Simulation summary

## TaWSe4 (P-6m2), neutral tantalum vacancy defect, 24-atom supercell, elemental reference states
r2SCAN+rVV10 results
E_form: 4.1 eV

## La2Rh3AuGa4 (P-4m2), neutral rhodium vacancy defect (4-fold site), 30-atom supercell, elemental reference states
rMS-RPBEl results
remark: doubtful: it includes the strain energy of another functional's geometry
E_form: 1.0 eV

## Ba2Pd6SnSb (C2/m), neutral palladium vacancy defect (site 1 of 2), 30-atom supercell, elemental reference states
DFT (PBEsol) results
E_form: 0.8 eV

## In4NP2As (Pm), neutral As-on-N antisite, 32-atom cell, from the pure elements
BLYP+D3(BJ) results
remark: doubtful: it includes the strain energy of another functional's geometry
E_form: -0.8 eV

## Zn3Ga2Ge3N8 (P-4), neutral gallium vacancy defect (site 2 of 2), 32-atom supercell, elemental reference states
DFT (PBEsol) results
remark: doubtful
E_form: 6.6 eV

## CsCdVCl6 (P312), neutral Cl interstitial, 27-atom cell, from the pure elements
DFT (PBEsol) results
E_form: -0.4 eV

## Ge2Bi2STe4 (R3m), neutral germanium vacancy defect (next to 3 Te), 36-atom supercell, elemental reference states
DFT-LDA results
remark: doubtful: it includes the strain energy of another functional's geometry
E_form: 1.2 eV

## La8AsP3Te4 (R-3m), neutral arsenic-on-tellurium antisite defect (site 2 of 2), 32-atom supercell, elemental reference states
optPBE-vdW results
remark: doubtful: it includes the strain energy of another functional's geometry
E_form: 0.4 eV

## Sc3ZrPd12 (P4/mmm), neutral palladium vacancy defect (site 4 of 5), 32-atom supercell, elemental reference states
r2SCAN+SOC results
remark: doubtful: it includes the strain energy of another functional's geometry
E_form: 1.7 eV

## Mg2La3In4 (C2/m), neutral lanthanum vacancy defect (site 2 of 2), 36-atom supercell, elemental reference states
HSE06 hybrid DFT results
remark: doubtful: it includes the strain energy of another functional's geometry
E_form: 2.8 eV

## Sr3Cu2Zn2As4 (P-3m1), neutral As vacancy (4-fold site), 33-atom cell, from the pure elements
PET-MAD-S 1.6 (machine-learned potential) results
E_form: 3.1 eV

## Ba3Sc2WO9 (P-3m1), neutral Sc vacancy, 30-atom cell, from the pure elements
r2SCAN+rVV10 results
E_form: 14.3 eV

## InHS (P-1), neutral hydrogen vacancy defect, 24-atom supercell, elemental reference states
MACE-MPA-0 (machine-learned potential) results
remark: doubtful: it includes the strain energy of another functional's geometry
E_form: 2.5 eV

## CsCrSe2 (R-3m), neutral cesium vacancy defect, 52-atom supercell, elemental reference states
r2SCAN meta-GGA results
E_form: 1.9 eV

## La3Ir3Ga2 (P21/m), neutral Ir vacancy (8-fold site), 32-atom cell, from the pure elements
r2SCAN+SOC results
remark: doubtful: it includes the strain energy of another functional's geometry
E_form: 1.3 eV

## VPdS2 (P-6m2), neutral S-on-Pd antisite, 36-atom cell, from the pure elements
HSE06 hybrid DFT results
remark: doubtful: it includes the strain energy of another functional's geometry
E_form: 1.2 eV